HSE06 ΔSCF on r²SCAN geometries predicts that a H–Ge defect pair ($\mathrm{H_{i}}$–$\mathrm{Ge_{Si}}$) in β-Si$_3$N$_4$ (charge -1, atom: N with 1 H at 1.01 Å and 2 Si at 1.69 Å, 1.0 Å from the defect) (remark: such values missed their lab check) has a N 1s binding energy shift with respect to the corresponding site in the pristine bulk of -0.66 eV and a N 1s core-level binding energy shift relative to the average over N sites in the perfect crystal of -0.97 eV.

optB88-vdW//rev-vdW-DF2 predicts that CO2 adsorbed on Si-terminated ZrSi2(021) (axes c < a < b) (remark: the same calculation in rev-vdW-DF2 missed its lab check) has an adsorption energy ΔE$_{ads}$ (exothermic negative) of -0.81 eV and an E$_{form}$ (ref. H$_2$O(g), CH$_4$(g), H$_2$(g)) of 1.07 eV.